Crystal & System & Method & Remark & log10 of the uptake rate ratio of Cu(111) to SiOCH at 150 °C & log10 of the uptake rate ratio of Cu(111) to SiOCH at 250 °C \\
\hline
bare Cu(111) versus methylated amorphous SiO2 (a model of SiOCH), with 2.8 Si-CH3 and 1.4 OH per nm² & initial uptake of bis(cyclopentadienyl)ruthenium after the inhibitor butanethiol (100 Pa; a full layer wherever it stays), precursor at 10 Pa & transition-state theory on rev-vdW-DF2//r²SCAN+rVV10 (no better than guessing on published processes) & this method missed its lab check on sticking probabilities; first steps on ideal surfaces, not a film's selectivity; one patch of a glass that a learned potential made; the slab may have a lower form; this approach missed its lab check on selectivity; uptake on Cu(111) is rough; uptake on SiOCH may be too low & -30.1 & -25.1 \\